Simulation summary

## 2H-tin disulfide in P-3m1, 2D sheet, layer count 5
PBE0@PBE results
calculated smallest valence-to-conduction band gap at the same k-point: 3.154 eV
expt.: bulk SnS2 (CdI2 type (C6), P-3m1): smallest direct gap 2.88 eV (direct transition, optical absorption)

## Si4C3Ge in Cm, (010) surface, 6.4 Å film
DFT (PBE) results
electron affinity (EA): 4.22 eV

## SnO in Pnma
rVV10 results
calculated smallest valence-to-conduction band gap at the same k-point: 2.135 eV
expt.: SnO (P4/nmm): smallest direct gap 2.27 eV

## SnCdI2Br2 in C2/m
DFT (LDA) results
directionally averaged hole effective mass (harmonic mean): 0.962 mₑ

## Ti8Mn4Be3Os in Pm-3m, neutral Be-on-Mn antisite (site 1 of 2), 32-atom cell
DFT (PBE) results
density of states within about 0.4 eV of the Fermi energy: 0.672 states/eV per atom

## Ni7Pt5Fe2Mn2 in P2
PET-OMat-S (machine-learned potential) results
bulk modulus B: 165 GPa

## BiNaSSe in R3m
PET-MAD-S 1.6 (machine-learned potential) results
elastic stiffness c44: 24.90 GPa
Poisson's ratio (Voigt–Reuss–Hill average): 0.241
vL (polycrystal): 3.584 km s⁻¹
aggregate shear-wave velocity VS: 2.092 km s⁻¹
ΘD (elastic): 234.7 K

## ZrSn3S8 in P2/m, sheet, 1 layer
DFT (LDA) results
cleavage energy Ecl: 0.29 J/m²

## (110)-oriented PbGe surface in F-43m, slab thickness = 11.4 Å
PBEsol+D3 results
remark: doubtful
density of states within about 0.2 eV of the Fermi energy: 0.253 states/eV per atom

## (100)-oriented Rh3Te2 surface in Cmcm, slab thickness = 3.7 Å
DFT (PBEsol) results
calculated Eg: 0.00 eV

## (001)-oriented GeSiO4 surface in P-421m, slab thickness = 11.1 Å
PBE0@PBE results
electron affinity (EA): 4.32 eV

## InScCS in P3m1, V_C× center, 36-atom supercell, elemental reference states
PET-OMat-S (machine-learned potential) results
formation energy: -0.67 eV